crystal  symmetry  functional  calculated energy band gap [eV]
monoclinic V$_2$NaO$_4$  No. 15  r²SCAN+rVV10  0.19